- AlAu6Y(010) (space group C2/m), 6.5 Å slab: PET-OMAD-S (machine-learned potential) surface energy 1.15 J/m²
- VNi2Ge (space group P21/m), (010) surface, 7.6 Å film: HSE06 (remark: doubtful: it includes the strain energy of another functional's geometry) surface energy 1.84 J/m²
- Al4CO4(010) (space group Cmc2_1), 8.6 Å slab: rSCAN (remark: doubtful: it includes the strain energy of another functional's geometry) surface energy 2.74 J/m²
- antifluorite Mg2Ge(111) (space group Fm-3m), 14.7 Å slab: r²SCAN surface energy 0.66 J/m²
- Co2YSi2(100) (space group I4/mmm), 7.7 Å slab: r²SCAN surface energy 2.32 J/m²
- In2PdRhLa(100) (space group P4/nmm), 4.5 Å slab: HSE06 (remark: doubtful: it includes the strain energy of another functional's geometry) surface energy 0.85 J/m²
- Bi3TiBa(10-10) (space group P6_3/mmc), 13.0 Å slab: BEEF-vdW (remark: doubtful: it includes the strain energy of another functional's geometry) surface energy 0.28 J/m²
- Ga5IrZr3(10-10) (space group P-62m), 23.0 Å slab: HSE06 (remark: doubtful: it includes the strain energy of another functional's geometry) surface energy 1.54 J/m²